Calculated properties

crystal  space group  system  method  calculated band gap [eV]
LuBi₂O₄Cl  P4/mmm  (001)-plane biaxial strain: -0.5%  PBEsol+D3  1.1